Computed values

When the initial uptake of MoCl5 after the inhibitor butyl(dimethylamino)dimethylsilane (100 Pa; a full layer wherever it stays) on clean Mo(110) vs. a-Si3N4, σ(NH2) = 4.3 nm⁻², σ(NH) = 4.3 nm⁻² (P_prec = 10 Pa) is calculated with transition-state theory on rev-vdW-DF2//r2SCAN+rVV10 (no better than guessing on published processes) (remark: this method missed its lab check on sticking probabilities; first steps on ideal surfaces, not a film's selectivity; one patch of a glass that a learned potential made; the slab has a lower form; this approach missed its lab check on selectivity; uptake on Mo(110) is rough; uptake on Si3N4 may be too high), the log10 of the Mo(110)/Si3N4 uptake rate ratio at 250 °C is 0.0 and the log10 of the Mo(110)/Si3N4 uptake rate ratio at 400 °C is 0.5.